Calculated properties

According to PBE0-D3(BJ)//ωB97X-D3(BJ), the gas-phase dissociative electron attachment e⁻ + AlMe2(dmae) → AlMe(dmae)⁻ + CH3 (dmae: 2-dimethylaminoethoxo) (remark: not checked against measurements) has a thermochemical threshold energy at 0 K of 3.29 eV.
According to CCSD(T)//ωB97X-D3(BJ), the dissociative (e,2e) reaction of gas-phase InHBr leading to neutral InH and the Br⁺ ion (remark: not checked against measurements) has a thermochemical threshold energy at 0 K of 13.78 eV.
According to PBE0-D3(BJ)//ωB97X-D3(BJ), the dissociative (e,2e) reaction of gas-phase CH$_{2}$FI leading to neutral CHFI and the H⁺ ion has a thermochemical threshold energy at 0 K of 17.67 eV.
According to B2GP-PLYP-D3(BJ)//ωB97X-D3(BJ), the electron-induced ion-pair dissociation of gaseous HfCl$_{3}$(NH$_{3}$) into NH$_{3}$⁺ and HfCl$_{3}$⁻ (remark: not checked against measurements) has a thermochemical threshold energy at 0 K of 9.74 eV.
According to r2SCAN-D4//ωB97X-D3(BJ), the gas-phase dissociative ionization e⁻ + BMe(NH2) → B(NH2)⁺ + CH3 + 2 e⁻ (remark: not checked against measurements) has a thermochemical threshold energy at 0 K of 11.77 eV.
According to PBE0-D3(BJ)//ωB97X-D3(BJ), the electron-induced ion-pair dissociation of gaseous GeH$_{2}$(PH$_{3}$) into PH$_{3}$⁺ and GeH$_{2}$⁻ (remark: not checked against measurements) has a thermochemical threshold energy at 0 K of 9.55 eV.
According to CCSD(T)//ωB97X-D3(BJ), the gas-phase dissociative ionization e⁻ + MoH2F4 → MoHF4 + H⁺ + 2 e⁻ (remark: not checked against measurements) has a thermochemical threshold energy at 0 K of 15.19 eV.
At the r2SCAN-D4//ωB97X-D3(BJ) level, the process e⁻ + C$_{2}$H$_{5}$F → CH$_{2}$FCH$_{2}$⁻ + H (DEA, gas phase, product anion as loosely associated fragments) (parent molecule: fluoroethane) (remark: not checked against measurements) shows a thermochemical threshold energy at 0 K of 2.58 eV.
At the r2SCAN-D4//ωB97X-D3(BJ) level, the gas-phase dissociative ionization e⁻ + CuCl(vtms) → CuCl⁺ + SiMe3(vinyl) + 2 e⁻ (vtms: vinyltrimethylsilane) (remark: not checked against measurements) shows a thermochemical threshold energy at 0 K of 12.05 eV.
According to CCSD(T)//ωB97X-D3(BJ), dissociative electron capture by gaseous IrF$_{4}$ to give IrF$_{3}$ + F⁻ (remark: not checked against measurements) has a thermochemical threshold energy at 0 K of 0.46 eV.
At the CCSD(T)//ωB97X-D3(BJ) level, the gas-phase ion-pair formation e⁻ + BCl2(OMe) → BCl(OMe)⁺ + Cl⁻ + e⁻ (remark: not checked against measurements) shows a thermochemical threshold energy at 0 K of 8.19 eV.
At the PBE0-D3(BJ)//ωB97X-D3(BJ) level, the gas-phase electron-impact dissociative ionization AlH$_{2}$(SiH$_{3}$) + e⁻ → SiH$_{3}$⁺ + AlH$_{2}$ + 2e⁻ (remark: not checked against measurements) shows a thermochemical threshold energy at 0 K of 11.08 eV.
At the PBE0-D3(BJ)//ωB97X-D3(BJ) level, the electron-attachment-induced fragmentation of vapor-phase SiH(NCO) into Si(NCO)⁻ and neutral H (remark: not checked against measurements) shows a thermochemical threshold energy at 0 K of 1.59 eV.
At the r2SCAN-D4//ωB97X-D3(BJ) level, the gas-phase dissociative ionization e⁻ + MoOBr4 → MoBr4⁺ + O + 2 e⁻ (remark: not checked against measurements) shows a thermochemical threshold energy at 0 K of 13.10 eV.
According to ωB97M-V//ωB97X-D3(BJ), the gas-phase dissociative electron attachment e⁻ + CF3COMe → CH3C(O)CF2⁻ + F (parent molecule: 1,1,1-trifluoroacetone) (remark: not checked against measurements) has a thermochemical threshold energy at 0 K of 3.39 eV.
According to ωB97M-V//ωB97X-D3(BJ), the gas-phase ion-pair formation e⁻ + Co(CO)(NO)(PH3) → Co(CO)(PH3)⁺ + NO⁻ + e⁻ (remark: not checked against measurements; unsure, as CCSD(T) disagrees; spin-contaminated) has a thermochemical threshold energy at 0 K of 7.44 eV.
At the PBE0-D3(BJ)//ωB97X-D3(BJ) level, the electron-attachment-induced fragmentation of vapor-phase SiHFBr into SiFBr⁻ and neutral H (remark: not checked against measurements) shows a thermochemical threshold energy at 0 K of 0.90 eV.
At the ωB97M-V//ωB97X-D3(BJ) level, the gas-phase ion-pair formation e⁻ + RhCp(CO)(CNMe) → RhCp(CNMe)⁻ + CO⁺ + e⁻ (CNMe: methyl isocyanide) (remark: not checked against measurements) shows a thermochemical threshold energy at 0 K of 15.36 eV.
According to r2SCAN-D4//ωB97X-D3(BJ), O$_{2}$CH⁻ formation via Zn atom loss upon electron attachment to gas-phase Zn(O$_{2}$CH) (remark: not checked against measurements) has a thermochemical threshold energy at 0 K of -1.10 eV.
At the B2GP-PLYP-D3(BJ)//ωB97X-D3(BJ) level, the gas-phase ion-pair formation e⁻ + TiCl4(NH3) → TiCl3(NH3)⁺ + Cl⁻ + e⁻ (remark: not checked against measurements) shows a thermochemical threshold energy at 0 K of 7.05 eV.
At the PBE0-D3(BJ)//ωB97X-D3(BJ) level, the gas-phase dissociative ionization e⁻ + Rh(iPr-amd) → Rh + iPr-amd⁺ (rearranged) + 2 e⁻ (iPr-amd: N,N'-diisopropylacetamidinato) (remark: not checked against measurements; a ground state's spin is unsure; an atom's spin-orbit lowering may be too small) shows a thermochemical threshold energy at 0 K of 8.47 eV.
At the B2GP-PLYP-D3(BJ)//ωB97X-D3(BJ) level, the gas-phase dissociative ionization e⁻ + AlMe2(SiMe3) → AlMe2 + SiMe3⁺ + 2 e⁻ (remark: not checked against measurements) shows a thermochemical threshold energy at 0 K of 9.07 eV.
At the B2GP-PLYP-D3(BJ)//ωB97X-D3(BJ) level, the gas-phase dissociative electron attachment e⁻ + SnCl4(PMe3) → SnCl4⁻ + PMe3 (remark: not checked against measurements) shows a thermochemical threshold energy at 0 K of -1.45 eV.
At the ωB97M-V//ωB97X-D3(BJ) level, the electron-attachment-induced fragmentation of vapor-phase HONO into NO$_{2}$⁻ and neutral H (parent molecule: nitrous acid) (remark: not checked against measurements) shows a thermochemical threshold energy at 0 K of 1.08 eV.